Calculated properties

formula  symmetry  system  functional  remark  result  measured
O16OsW4Zn3  P2/c  -  r2SCAN+U  -  volume per atom 11 Å³/atom  -
beta-NNb2  P-31m  -  a learned potential, on slabs that it relaxed and DFT didn't  -  Wulff-averaged surface energy from slabs optimized by a machine learning interatomic potential without DFT relaxation 3.04 J/m^2; surface area share of the dominant form in the equilibrium morphology (slabs relaxed by ML potential, not DFT) 41 %; flatness of the equilibrium crystal shape from slabs relaxed with a machine-learning potential rather than DFT 1; equilibrium morphology elongation (slabs optimised with an ML potential, not with DFT) 1.07; Wulff shape sphericity (MLIP-relaxed slabs, no DFT relaxation) 0.96  -
SrLaScGeO6  R3  -  DFT-HSE06  -  calculated bandgap 6.2 eV  -
Al3Ni  Pnma  -  DFT-r2SCAN  -  theoretical density 4.05 g/cm^3; decomposition energy (negative if stable) -12 meV atom⁻¹; cohesive energy (E_coh) 4.27 eV per atom; DOS at the Fermi level 0.26 per eV per atom  density 4 g/cm³
ordered Hg0.25Zn0.75Te  I-42m  (0 0 1)-oriented surface  r2SCAN+rVV10  -  specific surface energy 0.4 J/m^2  -
pyrite-type CdSe2  Pa-3  interstitial H  the study of a defect (r2SCAN+rVV10, against HSE06's band edges)  -  defect formation energy for a midgap Fermi level, minimized over the allowed atomic chemical potentials 1.18 eV  -
As3Se6Y7  C2/m  -  DFT-r2SCAN  -  theoretical density 5.24 g/cm^3; decomposition energy (negative if stable) 64 meV atom⁻¹; cohesive energy (E_coh) 5.28 eV per atom  -
Bi11GdGe12Te36  P321  -  r2SCAN+rVV10  -  formation energy from the elements -0.2 eV per atom  -
GaGe4Mn3  P-4n2  (1 0 2)-oriented surface  DFT-r2SCAN  perhaps lowered by a distortion  specific surface energy 1.0 J/m^2  -
Ge2La  Cmcm  -  DFT-r2SCAN  -  theoretical density 6.30 g/cm^3; decomposition energy (negative if stable) 116 meV atom⁻¹; cohesive energy (E_coh) 4.54 eV per atom; DOS at the Fermi level 0.50 per eV per atom  Ge2La (α-ThSi2 type, I41/amd): density 7.059 g/cm³ (pycnometric)
O3RaTi  Pm-3m  face: (0 0 1)  r2SCAN+rVV10  -  γ_(001) for the most stable termination 0.59 J/m^2  -
Ca6Cu22Mg  Fm-3m  interstitial hydrogen  DFT-r2SCAN  in a cell of 29 atoms  binding energy of a single interstitial H atom 0.97 eV; partial atomic volume of a single added H atom -5.1 Å3  -
Cu2Mg3  C2/m  (2 0 -1)-oriented surface  DFT (LDA)  -  specific surface energy 1.0 J/m^2  -
AsPRuSi  Pmc21  (1 0 0)-oriented surface  DFT-PBEsol  -  work function φ 4.8 eV  -
K2PdS12Si5  P4/mbm  -  DFT-r2SCAN  -  bulk modulus B_0 15 GPa  -
Pt2In3Sn  Pn-3m  -  DFT-r2SCAN  -  volume per atom 22 Å³/atom  -